Computed values

At the r²SCAN level, ScAl5N5 (space group P3m1) shows a volume of 11 Å³ per atom.

According to perturbation theory (r2SCAN), Cd2AuGaTe4 (space group I-4) (temperature: 600, bands: hse06, carriers: holes, doping: 19) has an electronic permittivity, as AMSET was given it of 10.7.

At the r²SCAN level, the Sc3B4O(01-18) surface (space group R-3m) shows a work function of 3.3 eV.

According to r²SCAN, AgTe3 (space group I4/mmm) has a net moment of 0.0 μB per atom.

According to r2SCAN+rVV10, zinc-blende magnesium telluride has a bulk modulus of 39 GPa.

At the DD-RSH-CAM with spin-orbit coupling level, Ta(AsO3)(TeO3) (space group P21) shows a calculated band gap of 5.4 eV.

According to HSE06+D3, CuH (space group F-43m) has an energy of formation of 0.1 eV per atom. In experiments on CuH (P63mc), the formation enthalpy is 5.1 kcal/mol (298 K).

At the r²SCAN level, HfMnCo4 (space group F-43m) shows a net moment of 1.6 μB per atom.

At the Meep, on r2SCAN level, Ta3WNi4B4 (space group Pmm2) shows a contrast of the mask's dense lines of 95.3 % and a mask's difference in best focus between two pitches of 6.4 nm.

According to r²SCAN, SrTi2O5 (space group Pmmn) has a bulk modulus of 64 GPa.

At the r²SCAN level, Ti5N6 (space group C2/m) shows an energy of formation of -1.8 eV per atom.

At the HSE level, LiZnGaGeP2S2 (space group P-421m) shows a volume of 20 Å³ per atom.

At the r2SCAN, from the optical spectrum level, elemental gallium (space group P42/mnm) shows a plasma energy of the free electrons of 8.21 eV.

At the r2SCAN+U level, Rb3CuO2 (space group P41212) shows a net moment of 0.0 μB per atom.

According to r2SCAN+rVV10, In2SeS (space group R3m) has a net moment of 0.0 μB per atom.

According to isotropic Eliashberg theory in r2SCAN, NbB2 (space group I41/amd) (spin-orbit: if heavy) has a superconducting temperature by isotropic Eliashberg theory of 9.3 K. Measurements on NbB2 (AlB2 type, P6/mmm) find a superconducting temperature of 0.6 K.